Computed values

At the r2SCAN+rVV10 level, Rb<sub>4</sub>Y<sub>2</sub>CdHfO<sub>8</sub> [P312, #149] shows a bulk modulus B of 94 GPa.
According to r2SCAN+U+rVV10, WB<sub>2</sub>O<sub>6</sub> [P2<sub>1</sub>2<sub>1</sub>2, #18] has a bulk modulus B of 44 GPa.
According to r2SCAN+rVV10, GdLu2Al5O12 [I-42d] has a bulk modulus B of 195 GPa.
At the DFT (r2SCAN) level, the zirconium tungsten nitride Zr<sub>7</sub>WN<sub>8</sub> [Fm-3m, #225] shows a bulk modulus B of 275 GPa.
At the DFT (r2SCAN) level, the magnesium manganese silicide MgMnSi [P4/nmm, #129] shows a bulk modulus B of 71 GPa.
At the DFT (r2SCAN) level, intermetallic KBaPd<sub>6</sub> [P-6m2, #187] shows a bulk modulus B of 88 GPa.
According to DFT (r2SCAN), the titanium nitride Ti<sub>5</sub>N<sub>6</sub> [C2/m, #12] has a bulk modulus B of 254 GPa.
According to DFT (r2SCAN), ordered FeGe<sub>0.5</sub>Si<sub>0.5</sub> [P4/mmm, #123] has a bulk modulus B of 236 GPa.
At the r2SCAN+U level, the calcium vanadium oxide Ca<sub>5</sub>V<sub>3</sub>O<sub>13</sub> [P-3, #147] shows a bulk modulus B of 62 GPa.
At the DFT (r2SCAN) level, the nickel nitride Ni<sub>5</sub>N [Cmmm, #65] shows a bulk modulus B of 216 GPa.
According to DFT (r2SCAN), the gallium hafnium tantalum oxide GaHf<sub>2</sub>TaO<sub>8</sub> [Imm2, #44] has a bulk modulus B of 221 GPa.
At the r2SCAN+rVV10 level, HgSbTeF7 [P-1] shows a bulk modulus B of 18 GPa.
According to r2SCAN+rVV10, CdSeS [P2<sub>1</sub>3, #198] has a bulk modulus B of 65 GPa.
At the DFT (r2SCAN) level, the manganese cobalt arsenide MnCoAs<sub>2</sub> [P-6m2, #187] shows a bulk modulus B of 109 GPa.
According to r2SCAN+rVV10, BaHfS3 [Pnma] has a bulk modulus B of 82 GPa.
At the DFT (r2SCAN) level, H-type La2Si2O7 [P-1] shows a bulk modulus B of 89 GPa.